Computed values

| crystal | symmetry | case | theory | remark | electron effective mass [electron masses] | experiment |
|---|---|---|---|---|---|---|
| Pb₂Zn₂SeTe₃ | P3m1 | - | rev-vdW-DF2 | - | 0.10 | - |
| InSe | - | ultrathin sheet, -0.8% uniaxial strain along the shortest lattice vector | PBEsol+D3(BJ) | - | 0.18 | - |
| AlB₄N₅ | I4̄m2 | biaxially strained by -0.5% in the (100) plane | TASK | - | 0.46 | - |
| MgAg₂SiS₂TeSe | Cc | - | WC | - | 0.60 | - |
| M-Nb2O5 | I4/mmm | +2% uniaxial strain along [110], other dimensions held | DFT (r2SCAN) | - | 0.59 | unstrained Nb2O5 (phase not stated): electron mass = 3 m_e (density-of-states) |
| MgLu₂O₄ | Cmce | - | hybrid DFT (HSE06) | - | 0.36 | - |
| Cs₄ZnCdSb₂H₂ | Pm | under uniaxial strain of +1% in the [001] direction | DFT (PBEsol) | - | 0.40 | - |
| 2H-MoTe₂ | - | under biaxial strain of +1.5% in the (112̄0) plane, other dimensions fixed | hybrid DFT (HSE06) | doubtful | 0.52 | - |
| K2TeBr6 | I4/m | - | DFT (PBEsol) | - | 0.58 | - |
| CsGaSe₃ | Cc | shear strain of +1.5% between the [100] and [010] directions | DFT (r2SCAN) | doubtful | 0.99 | - |
| BaSrZr2O6 | Imm2 | +2% uniaxial strain along [100], other dimensions held | DFT (PBEsol) | - | 0.66 | - |
| CaSnTeO₆ | P312 | - | SG4 | - | 0.42 | - |
| LiAg₂PSe₄ | I4̄ | - | DFT (r2SCAN) | - | 0.21 | - |
| BaLa₂Nb₂O₉ | I4/mmm | under uniaxial strain of -0.5% in the [100] direction | DFT (PBEsol) | - | 0.41 | - |
| C₅H₄P₂O₃Se₂ | P1̄ | external pressure of 2 GPa | r2SCAN+D3(BJ) | doubtful | 2.14 | - |
| LaSc₃O₆ | Imm2 | biaxially strained by +0.5% in the (010) plane | DFT (r2SCAN) | - | 2.10 | - |